DFT results

Al on Zr's site in monoclinic ZrO2 (P21/c) (net spin 2 μB at charge +1 and 1 μB at charge 0) was studied in HSE (remark: the same atoms are lower as another defect; such values missed their lab check), where its effective phonon energy (charge +1, along the +1/0 configuration coordinate) equals 35 meV, its relaxation energy (charge 0, from the geometry of charge +1) equals 1.17 eV, its Huang Rhys factor (charge 0, from the geometry of charge +1) equals 26, its effective phonon energy (charge 0, along the +1/0 configuration coordinate) equals 39 meV and its emission width at 0 K (electron capture at charge +1) equals 0.53 eV.

Within r²SCAN+rVV10, wurtzite GaN with B on 8.33% of the cation sites ((0001) film at +3% biaxial strain, one quasi-random Ga44B4N48 cell, single domain) (remark: not checked against measurements) is found to have an elastic constant C11 of 323 GPa, an elastic constant C12 of 93 GPa, an elastic constant C13 of 91 GPa, an elastic constant C33 of 362 GPa and an elastic constant C44 of 106 GPa.

Within HSE, Al₃NiY (Pnma, #62) (r2SCAN structure, axes b < a < c) is found to have a ballistic conductance per area (across the (111) plane) of 0.522 ×10¹⁵ S/m².

N at the Σ3 (112)[1-10] symmetric tilt grain boundary (coherent twin) in bcc Mo (interstitial, 1.37 solute atoms per nm²) was studied in LAK + Landauer transport (remark: the same calculation in r2SCAN missed its lab check on pure metals' clean boundaries; may not be converged), where its specific resistance added to the clean boundary's equals 0.1 fΩ m², its specific resistance equals 0.766 fΩ m², its mean electron reflection probability equals 46.9 % and its Landauer conductance per area equals 0.6121 ×10¹⁵ S/m².

O at the asymmetric 104° grain boundary (2 -3 5)/(-1 0 -1) in MnP-type NiSi (lowest arrangement found, 3.16 solute atoms per nm²) was studied in LAK + Landauer transport (remark: the same calculation in r2SCAN missed its lab check on pure metals' clean boundaries; the solute changed the boundary's structure; may depend on the cell's size; may not be converged), where its specific resistance added to the clean boundary's equals 0.45 fΩ m², its specific resistance equals 2.46 fΩ m², its mean electron reflection probability (incident from the (2 -3 5) grain) equals 57.9 %, its mean electron reflection probability (incident from the (-1 0 -1) grain) equals 60.8 % and its Landauer conductance per area equals 0.2417 ×10¹⁵ S/m².

anion dissociation (WH₃⁻ → WH₂ + H⁻, gas phase) was studied in ωB97M-V//ωB97X-D3(BJ) (remark: not checked against measurements), where its dissociation energy at 0 K equals 3.04 eV.

La on a lattice site (La_C) in cubic diamond (C) (charge -1) was studied in r²SCAN, where its displacement of La from the lattice site equals 0.00 Å.

The mean line of the regular Si atoms inside the Si0.75Ge0.25 in a stack of SiO2 on Si0.75Ge0.25(110) strained to Si was studied in r²SCAN ΔSCF on HSE06 geometries (remark: one small model of the interface), where its core-level Si 2p binding energy (from the valence band maximum of Si0.75Ge0.25, calibrated to one measured line) equals 99.53 eV.

Within GGA-PBEsol, the step running along the [1̄21̄0] direction on the (101̄0) facet of Ru (P6₃/mmc, #194) (unreconstructed, terrace ending in a close pair of planes, one layer high, from the vicinal (20-21) surface with terraces 8.5 Å wide, lowest-energy edge termination in PBEsol, whose least coordinated atom is Ru with 8 neighbours, mean over the Ru atoms with 8 neighbours within 3.15 Å) is found to have an outward displacement from the bulk site (normal to the vicinal surface) of -0.11 Å, a mean change in its bond lengths from the bulk of -1.6 % and a centre of its occupied d states (relative to the Fermi level) of -2.65 eV.

Within PBE0-D3(BJ)//ωB97X-D3(BJ), dissociative electron attachment to gas-phase MoH₂F yielding H⁻ and MoHF (remark: not checked against measurements) is found to have a thermochemical threshold energy at 0 K of 1.89 eV.

NH₃ adsorption on Si(100)-2×1 with a single H on each atom of every dimer (coverage 0.85 per nm², intact) was studied in ωB97M-V//r²SCAN+rVV10 (remark: not checked against measurements), where its adsorption energy (negative if bound) equals -0.31 eV.

Within PBEsol + Boltzmann transport with electron-phonon scattering, AuY (Cmcm, #63) (axes a < c < b) (remark: the same calculation in r2SCAN missed its lab check) is found to have a phonon-limited resistivity at 295 K (along a) of 24.3 μΩ cm, a phonon-limited resistivity at 295 K (along b) of 32.6 μΩ cm, a phonon-limited resistivity at 295 K (along c) of 26.1 μΩ cm, a phonon-limited resistivity at 295 K (from the conductivity's mean over directions) of 27.2 μΩ cm and an electron mean free path at 295 K, as ρλ over the phonon-limited resistivity of 5.57 nm.

wurtzite GaN doped with 16.7% Sc on the cation sites ((0001) film at +3% biaxial strain, one quasi-random Ga40Sc8N48 cell, uniform polarization reversal through the layered hexagonal structure) was studied in r²SCAN+rVV10, where its spontaneous polarization (half the charge switched along c) equals 113.2 μC/cm², its mean travel of the anions relative to the cations equals 1.108 Å and its effective charge of an anion over its travel equals -3.11 e.

Within r²SCAN, R3m InGaZnO₄ with 25% of the Ga atoms replaced by Lu (3.1×10²¹ cm⁻³) (crystal with Ga and Zn in separate layers, periodic array of neutral dopants, at the undoped r2SCAN lattice, no spin-orbit coupling) (remark: not checked against measurements) is found to have a band velocity relative to the undoped band's (corrected for the array's band folding, conduction band, at the level that one electron per dopant would reach) of 1.04, a spectral weight kept by the unfolded band (conduction band, at the level that one electron per dopant would reach) of 91 %, a share of the band on Lu (conduction band, at the level that one electron per dopant would reach) of 1.9 % and a share of the band on the replaced atom before doping (conduction band, at the level that one electron per dopant would reach) of 4.3 %.

Within HSE, polar orthorhombic (Pca21) ZrO2 with Y on 6.25% of the cation sites and F on 3.12% of the anion sites (stress-free, one quasi-random Zr30Y2O62F2 cell) (remark: not checked against measurements) is found to have a Hill bulk modulus of 202 GPa and a Hill shear modulus of 104 GPa.

An O atom (bonded to 2 In and 1 Ga; 2.41 Å from the defect) at interstitial H (charge -1; as H on metal; nearest metals Ga at 1.5 Å, In at 2.3 Å, In at 2.9 Å, In at 3.1 Å and In at 3.3 Å) in amorphous In-Ga-Zn-O (In:Ga:Zn = 2:1:1) was studied in HSE06 on r²SCAN geometries (remark: such values missed their lab check; a learned potential made the glass; usually not the lowest form at this charge; includes a lasting rearrangement of the glass), where its quadrupole coupling C_Q of ¹⁷O equals 6.24 MHz.